Computed values

According to r2SCAN (VASP, relaxed, spin orbit: False), Sn for Si in the film (site 2, with 5 Zr and 1 Si as neighbours) at a contact of amorphous Zr0.50Si0.50 on Si, sample 2 has a dopant segregation energy referenced to the bulk of 0.151 eV, an n-SBH change of -0.0239 eV and a volume expansion caused by the dopant of 4.75 Å^3.

At the PET-MAD (a learned potential, unrelaxed) level, interstitial Se in the amorphous film of an a-Ti₀.₅₀(Si,Ge)0.50/Si₀.₅Ge₀.₅ contact (site 2, 2 Ti, 4 Ge and 2 Si neighbors, sample 21) shows a dopant segregation energy referenced to the bulk of 0.0179 eV.

According to r2SCAN (VASP, relaxed, spin orbit: False), the antimony dopant replacing germanium at site 4 of atomic plane 3 (coordinated by 2 Ge and 2 Si) at the interface between Si₀.₅Ge₀.₅ and amorphous Ti₀.₅₀(Si,Ge)0.50, sample 15 has a dopant segregation energy referenced to the bulk of -0.749 eV, an n-SBH change of -0.830 eV and a volume expansion caused by the dopant of 7.09 Å^3.

According to HSE06 with spin–orbit coupling, S in a void of the film (site 3, with 4 Ti, 2 Ge and 1 Si as neighbours) at a contact of amorphous Ti0.62(Si,Ge)0.38 on Si0.5Ge0.5, sample 3 has a dopant segregation energy referenced to the bulk of -2.07 eV and an n-SBH change of -0.0118 eV.

At the r2SCAN (VASP, relaxed, k points: 3) level, sample 10 of silicon contacted by amorphous Ti₀.₅₀Si₀.₅₀ with the Si atom at site 2 of plane 1 (adjacent to 2 Ti and 2 Si) replaced by Al shows a dopant segregation energy referenced to the bulk of -1.16 eV, an n-SBH change of 0.176 eV and a volume expansion caused by the dopant of 2.08 Å^3.

According to r2SCAN (VASP, relaxed), the Sn-for-Si substitution at plane 5, site 1 (4-fold coordinated by Si) in a-Ti₀.₅₀Si₀.₅₀-on-Si contact sample 1 has a dopant segregation energy referenced to the bulk of 0.0446 eV, an n-SBH change of 0.00154 eV and a volume expansion caused by the dopant of 7.39 Å^3.

At the r2SCAN (VASP, relaxed) level, In for Ge in plane 3 (site 5, with 2 Ge and 2 Si as neighbours) at a contact of amorphous Ti0.50(Si,Ge)0.50 on Si0.5Ge0.5, wide sample 7 shows a dopant segregation energy referenced to the bulk of -0.321 eV, an n-SBH change of 0.0856 eV and a volume expansion caused by the dopant of 0.245 Å^3.

According to r2SCAN (VASP, relaxed), interstitial B in the amorphous film of an a-Ti₀.₅₀(Si,Ge)0.50/Si₀.₅Ge₀.₅ contact (site 3, 1 Ti, 2 Ge and 1 Si neighbors, sample 4) has a dopant segregation energy referenced to the bulk of -0.679 eV, an n-SBH change of 0.181 eV and a volume expansion caused by the dopant of 10.1 Å^3.